Q: What does DFT-LDA give for ZrMo2O8 (P-3m1)?
A: The formation energy is -2.69 eV per atom.

Q: What does PET-OMat-S (machine-learned potential) give for TiIrSi2 (Pmn21)?
A: The shear modulus (Hill average) is 34.01 GPa, the Young's modulus (Hill average) is 95.79 GPa, the Poisson's ratio (Hill average) is 0.408, the longitudinal speed of sound in a polycrystal is 5.042 km/s, the transverse speed of sound in a polycrystal is 1.984 km/s and the elastic Debye temperature is 276.2 K.